KBiSSe(11-20) surface in R3m, 8.3 Å thick film; r²SCAN; surface energy γ 0.31 J m-2
ordered Ti5Si0.5Ge0.5 in C2/m; r2SCAN+D3(BJ)-ATM+SOC; density of states within about 0.4 eV of the Fermi energy 1.127 states/eV per atom; ΔE_mix vs. Cmmm Ti5Si and Cmmm Ti5Ge 0.887 meV/atom
In4AlN2As3 in R3m; BLYP; density of states within about 0.2 eV of the Fermi energy 0.134 states/eV per atom
Ca2MnPt4Ga3 in P-4m2, N_{i}^{×} defect, 30 atoms per supercell; GGA-PBEsol; density of states within about 0.4 eV of the Fermi energy 0.466 states/eV per atom; degree of spin polarisation around E_F -6.69 %; net μ_spin per cell 10.87 μB
PdAuNiSn2(11-20) surface in P3m1, 4.4 Å thick film; PET-OMat-S (machine-learned potential); surface energy γ 0.68 J m-2
SnAt2 in C2/m; HSE; theoretical band-gap energy 1.56 eV
Ti2SiAsTe2 in P-4m2, sheet, 2 layers; r2SCAN-L; workfunction 4.72 eV
K3V5O14 in P31m, Sn substituting for V (4-fold site), 1 in 10; HSE (remark: doubtful: the k-mesh, or the interpolation on it, may be too coarse); theoretical HOMO-LUMO gap 0.335 eV
RuAg6Pd2 in Immm; GGA-PBEsol; magnetic moment per atom 0.21 Bohr magnetons per atom
Ba5V5O14 in P-3m1, Rh substituting for V (site 1 of 3), 1 in 5; r²SCAN; density of states within about 0.4 eV of the Fermi energy 0.222 states/eV per atom; degree of spin polarisation around E_F 96.45 %; net μ_spin per cell 5 μB; largest on-site spin moment 1.671 μB
Sr2O5I(001) surface in C2, 5.6 Å thick film; r²SCAN; density of states within about 0.2 eV of the Fermi energy 0.594 states/eV per atom
Y2PdAuAl4(010) surface in Amm2, 8.7 Å thick film; r2SCAN+rVV10; workfunction 4.12 eV
PtTa2Te2Se4 in C2/m; r2SCAN+rVV10; ρ 8.717 g/cm³; nearest-neighbor distance averaged over all atoms 2.563 Å; lattice parameter along the a axis 13.18 Å; lattice constant b 3.435 Å; cell length c 10.50 Å; lattice parameter β (conventional cell) 115.3 degrees
RhAg2Zn5 in I4/mmm; GGA-PBEsol; minimum optical phonon frequency ω_min at the Γ point (imaginary modes negative) 86.08 cm^-1
Tl2ZnSiTe4(100) surface in I-42m, 12.5 Å thick film; HSE; theoretical band-gap energy 1.20 eV
WRu3CoSi5(110) surface in P4mm, 8.2 Å thick film; r²SCAN (remark: doubtful: the k-mesh, or the interpolation on it, may be too coarse); workfunction 4.82 eV
Sr2Au3CuGa4 in C222, Hg_{Ga} defect (site 1 of 3), substitution level 1/12; GGA-PBEsol; density of states within about 0.4 eV of the Fermi energy 0.436 states/eV per atom
Co3Cu2(10-11) surface in R-3m, 4.3 Å thick film; PBEsol+DMFT; max. long-lived d moment (PM state) 1.557 μB; largest instantaneous d-electron local moment 1.847 μB; mass enhancement m*/m 4.472
WV3SeTe7 in R3m, v_{V}^{×} defect (site 2 of 3), 36 atoms per supercell; PBEsol+DMFT; max. long-lived d moment (PM state) 0.789 μB; largest instantaneous d-electron local moment 2.014 μB
Ta6Mo5Co in Immm; EAM (force field); minimum optical phonon frequency ω_min at the Γ point (imaginary modes negative) 61.81 cm^-1
Fr2AgBiCl6 in Fm-3m, Zn_{Bi} defect, substitution level 1/4; r2SCAN+SOC (remark: doubtful: a reported test of magnetic order or of stability may not show what is said of it); substitution energy 0.29 eV
HfZrCSb in P-3m1; BEEF-vdW; theoretical band-gap energy 0.00 eV
MnCu3Al4 in P4/mmm, V_{Cu}^{×} defect (8-fold site), 32 atoms per supercell; GGA-PBEsol; density of states within about 0.4 eV of the Fermi energy 0.441 states/eV per atom; degree of spin polarisation around E_F -36.75 %; net μ_spin per cell 5.106 μB; largest on-site spin moment 1.452 μB
Na2WO4 (sodium tungstate) in Fd-3m, Na_{W}^{×} defect, 28 atoms per supercell; GGA-PBEsol; net μ_spin per cell 1 μB; largest on-site spin moment 0.192 μB